Computed values

r2SCAN with hybrid band edges predicts that Zr0.6Al0.4O1.8 deposited on 4H-SiC (remark: a learned potential made the glass) has a VBO (barrier for holes) of 2.44 eV.
r2SCAN+rVV10 with HSE06 band edges predicts that pyrite copper disulfide (100)/tetragonal PZT 50/50 (110) [perovskite (100)] (remark: this method failed a lab check: a barrier's change between two metals on one substrate) has a hole injection barrier of 0.35 eV.
r2SCAN with hybrid band edges predicts that Ge0.6Sc0.4O1.8 deposited on gallium nitride (remark: a learned potential made the glass) has a VBO (barrier for holes) of 1.396 eV.
r2SCAN with HSE06 band edges predicts that largely disordered Pb3Ir/alumina, with 4.5 O/nm² at the interface (remark: a learned potential made the glass; doubtful) has a hole injection barrier of 3.591 eV.
r2SCAN with hybrid band edges gives La0.6Y0.4O1.5 deposited on 4H-SiC (remark: a learned potential made the glass) a VBO (barrier for holes) of 2.122 eV.
r2SCAN with HSE06 band edges gives crystalline Os3Tc on amorphous Al2O3 with 4.5 O/nm² between them (remark: a learned potential made the glass; doubtful) a hole injection barrier of 3.335 eV.
r2SCAN+rVV10 with HSE06 band edges gives a palladium ditelluride contact to monolayer bismuth oxyiodide (remark: this method failed a lab check: a barrier's change between two contacts, against spectra) a hole injection barrier of 2.126 eV.
r2SCAN with hybrid band edges predicts that Nb0.7Hf0.3O2.01N0.22 deposited on gallium nitride (remark: a learned potential made the glass) has a VBO (barrier for holes) of 0.467 eV.
r2SCAN with hybrid band edges predicts that La0.6Al0.4O1.5 deposited on 4H-SiC (remark: a learned potential made the glass) has a VBO (barrier for holes) of 2.247 eV.
r2SCAN with HSE06 band edges predicts that crystalline TaZrC2/zirconia, with 2 O/nm² at the interface (remark: a learned potential made the glass; doubtful) has a hole injection barrier of 3.004 eV.
r2SCAN with HSE06 band edges predicts that crystalline technetium/alumina (remark: a learned potential made the glass; doubtful) has a hole injection barrier of 4.019 eV.
r2SCAN with hybrid band edges gives lanthanum disilicate deposited on gallium nitride (remark: a learned potential made the glass) a VBO (barrier for holes) of 0.967 eV.
r2SCAN with hybrid band edges predicts that Sc0.6Zr0.4O1.7 deposited on 4H-SiC (remark: a learned potential made the glass) has a VBO (barrier for holes) of 2.188 eV.
r2SCAN with HSE06 band edges gives Ti3Fe on amorphous Al2O3 (remark: a learned potential made the glass; doubtful) a hole injection barrier of 4.614 eV.
r2SCAN with HSE06 band edges predicts that Au3Be/zirconia (remark: a learned potential made the glass; doubtful) has a hole injection barrier of 3.775 eV.
r2SCAN with HSE06 band edges gives crystalline TiYC2/zirconia, with 4.5 O/nm² at the interface (remark: a learned potential made the glass; doubtful) a hole injection barrier of 4.247 eV.